{"compound": "BaSi8", "space_group": "R-3m", "method": "DFT-r2SCAN", "pressure coefficient of the highest zone-center phonon frequency [cm⁻¹ per GPa]": 6.10, "mode Grüneisen parameter of the highest-frequency zone-center phonon": 0.96, "dω/dP of the highest Raman-active mode [cm⁻¹ per GPa]": 6.10, "smallest zone-centre mode Grüneisen parameter γ_i (ω > 50 cm⁻¹)": -0.92, "B (hydrostatic compression) [GPa]": 77, "highest Γ-point phonon frequency without LO–TO splitting [cm^-1]": 493}
{"compound": "barium hexafluoroplatinate(IV)", "space_group": "R-3", "method": "DFT-r2SCAN", "pressure coefficient of the highest zone-center phonon frequency [cm⁻¹ per GPa]": 3.60, "mode Grüneisen parameter of the highest-frequency zone-center phonon": 0.27, "dω/dP of the highest Raman-active mode [cm⁻¹ per GPa]": 3.60, "smallest zone-centre mode Grüneisen parameter γ_i (ω > 50 cm⁻¹)": 0.27, "B (hydrostatic compression) [GPa]": 44, "highest Γ-point phonon frequency without LO–TO splitting [cm^-1]": 598}
{"compound": "YB6", "space_group": "Pm-3m", "method": "DFT-r2SCAN", "pressure coefficient of the highest zone-center phonon frequency [cm⁻¹ per GPa]": 10.33, "mode Grüneisen parameter of the highest-frequency zone-center phonon": 1.37, "dω/dP of the highest Raman-active mode [cm⁻¹ per GPa]": 10.33, "smallest zone-centre mode Grüneisen parameter γ_i (ω > 50 cm⁻¹)": 0.02, "B (hydrostatic compression) [GPa]": 179}
{"compound": "lithium niobate-type zinc metagermanate", "method": "DFT-r2SCAN", "pressure coefficient of the highest zone-center phonon frequency [cm⁻¹ per GPa]": 5.84, "mode Grüneisen parameter of the highest-frequency zone-center phonon": 1.74, "pressure derivative of the highest Raman-active phonon frequency [cm⁻¹ per GPa]": 5.52, "smallest zone-centre mode Grüneisen parameter γ_i (ω > 50 cm⁻¹)": 0.22, "B (hydrostatic compression) [GPa]": 223, "highest Γ-point phonon frequency without LO–TO splitting [cm^-1]": 751}
{"compound": "niobium diphosphide", "space_group": "C2/m", "method": "DFT-r2SCAN", "pressure coefficient of the highest zone-center phonon frequency [cm⁻¹ per GPa]": 4.33, "mode Grüneisen parameter of the highest-frequency zone-center phonon": 1.56, "dω/dP of the highest Raman-active mode [cm⁻¹ per GPa]": 4.33, "smallest zone-centre mode Grüneisen parameter γ_i (ω > 50 cm⁻¹)": -0.10, "B (hydrostatic compression) [GPa]": 158, "highest Γ-point phonon frequency without LO–TO splitting [cm^-1]": 440}
{"compound": "K4P2S6", "space_group": "C2/m", "method": "DFT-r2SCAN", "pressure coefficient of the highest zone-center phonon frequency [cm⁻¹ per GPa]": 8.58, "mode Grüneisen parameter of the highest-frequency zone-center phonon": 0.26, "dω/dP of the highest Raman-active mode [cm⁻¹ per GPa]": 8.16, "smallest zone-centre mode Grüneisen parameter γ_i (ω > 50 cm⁻¹)": 0.10, "B (hydrostatic compression) [GPa]": 17, "highest Γ-point phonon frequency without LO–TO splitting [cm^-1]": 570}
{"compound": "dolomite-type MgSnB2O6", "method": "DFT-r2SCAN", "pressure coefficient of the highest zone-center phonon frequency [cm⁻¹ per GPa]": 4.75, "mode Grüneisen parameter of the highest-frequency zone-center phonon": 0.56, "pressure derivative of the highest Raman-active phonon frequency [cm⁻¹ per GPa]": 4.75, "smallest zone-centre mode Grüneisen parameter γ_i (ω > 50 cm⁻¹)": -0.08, "B (hydrostatic compression) [GPa]": 148, "highest Γ-point phonon frequency without LO–TO splitting [cm^-1]": 1247}
{"compound": "thortveitite (scandium pyrosilicate)", "method": "DFT-r2SCAN", "pressure coefficient of the highest zone-center phonon frequency [cm⁻¹ per GPa]": 5.22, "mode Grüneisen parameter of the highest-frequency zone-center phonon": 0.77, "pressure derivative of the highest Raman-active phonon frequency [cm⁻¹ per GPa]": 5.77, "smallest zone-centre mode Grüneisen parameter γ_i (ω > 50 cm⁻¹)": -2.04, "B (hydrostatic compression) [GPa]": 171, "highest Γ-point phonon frequency without LO–TO splitting [cm^-1]": 1159}